Simulation summary

Within RPBE//r²SCAN+rVV10, the reaction Ga(CH3CN)* + CH3CN(g) → Ga(CH3CN)2* at a top Ga atom (originally bonded to 3 F and 2 O) on (010) surface of fluorinated β-Ga$_{2}$O$_{3}$, 11.6 F atoms/nm² (1.37 nm² surface cell) (remark: not checked against measurements; a state may be metastable; the surface is metastable, as it has a lower form) is found to have a reaction energy of the ligand's uptake of 0.70 eV.
Within r²SCAN+rVV10, the reaction InI2* + F* + SiI4(g) → InI3* + SiFI3(g) at a top In atom (originally bonded to 6 F) on InF3(01-12) (1.17 nm² cell) (remark: not checked against measurements; a state may be metastable) is found to have a reaction energy of the ligand's uptake of -0.53 eV.
The reaction HfI2* + F* + SiI4(g) → HfI3* + SiFI3(g) at a top Hf atom (originally bonded to 5 F and 1 O) on amorphous HfO2 with 6.7 F per nm² (1.19 nm² cell) was studied in rev-vdW-DF2//r²SCAN+rVV10 (remark: not checked against measurements; a state may be metastable; one patch of a glass that a learned potential made; the surface is metastable, as it has a lower form), where its reaction energy of the ligand's uptake equals 0.02 eV.
Within rev-vdW-DF2//r²SCAN+rVV10, the reaction Al(C2H5)2* + F* + Zn(C2H5)2(g) → Al(C2H5)3* + ZnF(C2H5)(g) at a top Al atom (originally bonded to 3 O and 3 F) on fluorinated α-Al2O3(0001), with 15.3 F per nm² (1.37 nm² cell) (remark: not checked against measurements) is found to have a reaction energy of the ligand's uptake of 1.48 eV.
The reaction Sn* + F* + CH4(g) → Sn(CH3)* + HF(g) at a top Sn atom (originally bonded to 6 F) on (001)-oriented SnF$_{4}$ surface (1.65 nm² surface cell) was studied in RPBE//r²SCAN+rVV10 (remark: not checked against measurements), where its reaction energy of the ligand's uptake equals 0.22 eV.
The reaction Zr* + F* + Hacac(g) → Zr(acac)* + HF(g) at a top Zr atom (originally bonded to 6 F) on a-ZrF$_{4}$ (1.39 nm² surface cell) was studied in HSE06-D3(BJ)//r²SCAN+rVV10 (remark: not checked against measurements; one site of one small amorphous model), where its reaction energy of the ligand's uptake equals -0.71 eV.
The reaction Ti(OCH3)3* + CH3OH(g) → Ti(OCH3)4* + H* (on O) at a top Ti atom (originally bonded to 5 O) on clean anatase TiO$_{2}$(101) (1.55 nm² surface cell) was studied in r²SCAN+rVV10 (remark: not checked against measurements; a state may be metastable), where its reaction energy of the ligand's uptake equals -0.65 eV.
Within RPBE//r²SCAN+rVV10, the reaction Ni* + N2H4(g) → Ni(N2H4)* at a top Ni atom (originally bonded to 5 Cl) on NiCl2(10-14) (1.44 nm² cell) (remark: not checked against measurements) is found to have a reaction energy of the ligand's uptake of -0.74 eV.
Within HSE06-D3(BJ)//r²SCAN+rVV10, the reaction Al(NMe2)2* + F* + Ga(NMe2)3(g) → Al(NMe2)3* + GaF(NMe2)2(g) at a top Al atom (originally bonded to 5 F) on amorphous AlF3 (1.39 nm² cell) (remark: not checked against measurements; one site of one small amorphous model) is found to have a reaction energy of the ligand's uptake of 0.74 eV.
Within RPBE//r²SCAN+rVV10, the reaction MgCl2* + NH3(g) → MgCl2(NH3)* at a top Mg atom (originally bonded to 5 O) on (100)-oriented MgO with a clean surface (1.41 nm² surface cell) (remark: not checked against measurements; a state may be metastable) is found to have a reaction energy of the ligand's uptake of -0.33 eV.
Within RPBE//r²SCAN+rVV10, the reaction Hf(PMe3)* + PMe3(g) → Hf(PMe3)2* at a top Hf atom (originally bonded to 6 F) on (100)-oriented HfF$_{4}$ surface (1.52 nm² surface cell) (remark: not checked against measurements; a state may be metastable) is found to have a reaction energy of the ligand's uptake of 1.44 eV.
Within rev-vdW-DF2//r²SCAN+rVV10, the reaction Co* + CO(g) → Co(CO)* at the added Co atom (originally bonded to 4 Cl) on CoCl$_{2}$(10$\bar{1}$4) slab with one more CoCl$_{2}$ unit (1.49 nm² surface cell) (remark: not checked against measurements) is found to have a reaction energy of the ligand's uptake of -1.37 eV.
The reaction In* + F* + SiBr4(g) → InBr* + SiFBr3(g) at a top In atom (originally bonded to 3 O and 3 F) on F-terminated bixbyite In$_{2}$O$_{3}$(111) (3.4 F nm⁻²) (1.78 nm² surface cell) was studied in ωB97M-V//r²SCAN+rVV10 (remark: not checked against measurements), where its reaction energy of the ligand's uptake equals -1.14 eV.
The reaction Pb* + F* + CH3OH(g) → Pb(OCH3)* + HF(g) at a top Pb atom (originally bonded to 7 F) on PbF$_{2}$(111) in the β phase (1.35 nm² surface cell) was studied in RPBE//r²SCAN+rVV10 (remark: not checked against measurements), where its reaction energy of the ligand's uptake equals 1.90 eV.
The reaction Ag* + SMe2(g) → Ag(SMe2)* at a top Ag atom (originally bonded to 4 Cl) on (100)-oriented AgCl surface (1.81 nm² surface cell) was studied in rev-vdW-DF2//r²SCAN+rVV10 (remark: not checked against measurements; the whole slab distorted, so it may not be the real surface), where its reaction energy of the ligand's uptake equals -0.84 eV.
The reaction Cu(CO)* + CO(g) → Cu(CO)2* at a top Cu atom (originally bonded to 3 I) on (110)-oriented CuI surface (1.52 nm² surface cell) was studied in r²SCAN+rVV10 (remark: not checked against measurements; a state may be metastable; includes a rearrangement of the surface), where its reaction energy of the ligand's uptake equals -0.44 eV.
Within rev-vdW-DF2//r²SCAN+rVV10, the reaction Fe(acac)* + Cl* + Hacac(g) → Fe(acac)2* + HCl(g) at a top Fe atom (originally bonded to 5 Cl) on (10$\bar{1}$4)-oriented FeCl$_{2}$ surface (1.50 nm² surface cell) (remark: not checked against measurements; its electronic state is in doubt) is found to have a reaction energy of the ligand's uptake of 0.07 eV.
Within HSE06-D3(BJ)//r²SCAN+rVV10, the reaction Hf* + F* + HCOOH(g) → Hf(HCOO)* + HF(g) at a top Hf atom (originally bonded to 6 F) on a-HfF$_{4}$ (1.39 nm² surface cell) (remark: not checked against measurements; one site of one small amorphous model) is found to have a reaction energy of the ligand's uptake of -0.33 eV.
Within rev-vdW-DF2//r²SCAN+rVV10, the reaction Sr* + F* + Zn(C2H5)2(g) → Sr(C2H5)* + ZnF(C2H5)(g) at a top Sr atom (originally bonded to 7 F) on (111)-oriented SrF$_{2}$ surface (1.29 nm² surface cell) (remark: not checked against measurements) is found to have a reaction energy of the ligand's uptake of 2.01 eV.
The reaction NiCl2(NMe3)* + NMe3(g) → NiCl2(NMe3)2* at a top Ni atom (originally bonded to 5 O) on bare NiO(100) (1.38 nm² cell) was studied in r²SCAN+rVV10 (remark: not checked against measurements), where its reaction energy of the ligand's uptake equals -0.37 eV.
Within RPBE//r²SCAN+rVV10, the reaction Ca(CH3)* + F* + CH4(g) → Ca(CH3)2* + HF(g) at a top Ca atom (originally bonded to 7 F) on (111)-oriented CaF$_{2}$ surface (1.52 nm² surface cell) (remark: not checked against measurements) is found to have a reaction energy of the ligand's uptake of 3.25 eV.
Within r²SCAN+rVV10, the reaction Zn(NH3)* + NH3(g) → Zn(NH3)2* at a top Zn atom (originally bonded to 5 F) on (110)-oriented ZnF$_{2}$ surface (1.65 nm² surface cell) (remark: not checked against measurements; a state may be metastable) is found to have a reaction energy of the ligand's uptake of -0.28 eV.
The reaction Cu* + NH3(g) → Cu(NH3)* at a top Cu atom (originally bonded to 4 Cl) on (001)-oriented CuCl$_{2}$ surface (1.67 nm² surface cell) was studied in RPBE//r²SCAN+rVV10 (remark: not checked against measurements; a lower magnetic state may exist; its electronic state is in doubt), where its reaction energy of the ligand's uptake equals 0.13 eV.
The reaction Mg* + F* + Si(CH3)3(OCH3)(g) → Mg(OCH3)* + SiF(CH3)3(g) at a top Mg atom (originally bonded to 5 F) on MgF2(110) (1.58 nm² cell) was studied in ωB97M-V//r²SCAN+rVV10 (remark: not checked against measurements), where its reaction energy of the ligand's uptake equals 0.09 eV.